Calculated properties

crystal; symmetry; case; theory; result
Cd₃SSe₂; Cm, #8; -1.5% uniaxial strain along [001]; Stillinger-Weber (force field); "energy relative to the unstrained cell 1.812 meV/atom; uniaxial stress, positive in tension -1.444 GPa"
Ga₂In₃P₂As₃; R3m, #160; +0.5% biaxial strain in the (0001) plane; PBEsol; "energy relative to the unstrained cell 0.538 meV/atom; mean in-plane stress, positive in tension 0.668 GPa"